Calculated properties

Ga₅AlAs₅Sb in Cm, Bi_Sb, substituted fraction x = 1/4 by evGW@r2SCAN → computed widest gap in the density of states around EF 1.300 eV, computed ε(lowest unoccupied) − ε(highest occupied) 1.300 eV
InSb in P4₂/mnm, (100) surface plane, 11.9 Å thick by r2SCAN meta-GGA → average nearest-neighbor distance 2.810 Å, slab thickness between the outermost nuclei 9.577 Å, separation of the closest pair of atoms 2.767 Å
Pt₉Pd₂Sb in P4/mmm, Pd_Pt (q = 0) (site 4 of 4), 24 atoms per supercell by BEEF-vdW → density of states within about 0.4 eV of the Fermi energy 1.195 states/eV per atom
Ag2Hg6BiSbO12 in R-3 by evGW0@PBEsol → computed electronic band gap 1.62 eV